{"formula": "trigonal CoPdNi4", "sg": "P3m1", "case": "uniaxially strained by +2.4% along [11-20], zero transverse strain", "xc": "HISS", "remark": "doubtful: the cell isn't fully relaxed", "density of states within about 0.2 eV of the Fermi energy [states/eV per atom]": 0.280, "near-E_F spin polarization [%]": -21.06, "maximum atom-resolved spin moment [Bohr magnetons]": 1.974, "E(ε) − E(0) [meV atom⁻¹]": -49.18, "uniaxial normal stress (compression negative) [GPa]": 4.926}
{"formula": "trigonal Rh2In3", "sg": "P-3m1", "case": "uniaxial [0001] strain of -1.6%", "xc": "SCAN", "density of states within about 0.2 eV of the Fermi energy [states/eV per atom]": 0.633}
{"formula": "ZrTa2Ru", "sg": "P4mm", "xc": "r²SCAN", "density of states within about 0.2 eV of the Fermi energy [states/eV per atom]": 0.667, "average band velocity magnitude at E_F [10⁵ m/s]": 5.351, "ħω_p (directional average) [eV]": 5.597, "free-carrier plasma energy in the ab plane [eV]": 6.208, "Drude plasma energy ħω_p along the c axis [eV]": 4.111, "direction-averaged resistivity scaling figure of merit (ρ_0λ) [10⁻¹⁶ Ω m²]": 9.255}
{"formula": "tetragonal ZnSc4Zr", "sg": "P4/mmm", "xc": "HSE12s", "density of states within about 0.2 eV of the Fermi energy [states/eV per atom]": 0.805}
{"formula": "tetragonal Ga4Pb", "sg": "I4/m", "xc": "optB88-vdW", "remark": "doubtful", "density of states within about 0.2 eV of the Fermi energy [states/eV per atom]": 0.447}
{"formula": "L12 FePd3", "case": "external pressure of 5 GPa", "xc": "HSE06", "density of states within about 0.2 eV of the Fermi energy [states/eV per atom]": 0.354, "near-E_F spin polarization [%]": -37.48, "maximum atom-resolved spin moment [Bohr magnetons]": 3.827, "experiment": "FePd3 (Cu3Au type, Pm-3m) at ambient pressure: ordered moment = 2.86 μB (for Fe)"}
{"formula": "tetragonal Mg5ZnSe", "sg": "P4/mmm", "xc": "AM05", "density of states within about 0.2 eV of the Fermi energy [states/eV per atom]": 0.406}
{"formula": "tetragonal TiTaMo2Ge2", "sg": "P4mm", "xc": "HSE06", "density of states within about 0.2 eV of the Fermi energy [states/eV per atom]": 0.566}
{"formula": "TiCoAgCu", "sg": "P4mm", "case": "at 2 GPa", "xc": "LDA", "density of states within about 0.2 eV of the Fermi energy [states/eV per atom]": 0.875, "average band velocity magnitude at E_F [10⁵ m/s]": 2.362}
{"formula": "tetragonal Fe3Cu", "sg": "I4/mmm", "xc": "HSE06", "density of states within about 0.2 eV of the Fermi energy [states/eV per atom]": 0.347, "near-E_F spin polarization [%]": -39.07, "maximum atom-resolved spin moment [Bohr magnetons]": 3.180}
{"formula": "Cu2Zn3", "sg": "R-3m", "xc": "HSE06", "density of states within about 0.2 eV of the Fermi energy [states/eV per atom]": 0.179}
{"formula": "orthorhombic TiCuAl", "sg": "Imma", "xc": "optB88-vdW", "density of states within about 0.2 eV of the Fermi energy [states/eV per atom]": 0.819, "near-E_F spin polarization [%]": -16.90, "maximum atom-resolved spin moment [Bohr magnetons]": 0.810}
{"formula": "tetragonal LuIrSi3", "sg": "I4mm", "xc": "PBEsol+SOC", "density of states within about 0.2 eV of the Fermi energy [states/eV per atom]": 0.260}
{"formula": "orthorhombic CaLaIn4", "sg": "Imm2", "case": "uniaxially strained by -3% along [100], zero transverse strain", "xc": "BEEF-vdW", "density of states within about 0.2 eV of the Fermi energy [states/eV per atom]": 0.565, "E(ε) − E(0) [meV atom⁻¹]": 6.917, "uniaxial normal stress (compression negative) [GPa]": -2.588}
{"formula": "cubic IrCu2Al", "sg": "F-43m", "xc": "LDA", "density of states within about 0.2 eV of the Fermi energy [states/eV per atom]": 0.344, "average band velocity magnitude at E_F [10⁵ m/s]": 7.359}
{"formula": "monoclinic Zn2ScPd2", "sg": "C2/m", "case": "same cell size and shape as Mg2ScPd2", "xc": "r²SCAN+SOC", "density of states within about 0.2 eV of the Fermi energy [states/eV per atom]": 0.486}